According to EV93, a neutral Ba vacancy in Ba2ZrTiO6 [P4mm] (30-atom cell) has a net spin moment of the cell of 1.901 μB and a largest spin moment on one atom of 0.163 μB.